With DSH, we obtain for InAlN2 [P3m1] a calculated band gap of 1.92 eV. Measurements on Al0.5In0.5N (alloy, wurtzite, P63mc) find an optical gap of 2.56 eV (film, sputtered on sapphire, degenerate n-type 10^20-10^21 cm-3, Burstein-Moss shifted).